Simulation summary

compound	case	method	remark	molecular adsorption energy (negative if bound) [eV]
a-HfO2 (6.7 OH/nm²)	tetrakis(dimethylamido)hafnium adsorbed on a full inhibitor layer of HCOOH (bound by HCOOH + OH* → CHO2* + H2O; 6.7 per nm²), less one molecule per cell,, 1.19 nm² cell	HSE06-D3(BJ)//r²SCAN+rVV10	not checked against measurements; one patch of a glass that a learned potential made	-1.29
TiN(111), with a full layer of NH in the places of the next N	MoOCl4 adsorbed, 0.93 nm² cell	rev-vdW-DF2//r²SCAN+rVV10	not checked against measurements; crowded by its periodic images; the adsorbed molecule is an ion	-2.34